Simulation summary

GaRh₅Sc₂B₂ [P4/mbm], (1 1 0)-oriented surface, top layer a half layer of Ga, then ScRh₂ by r2SCAN => half the trace of the surface stress tensor (tensile positive) 1.9 N/m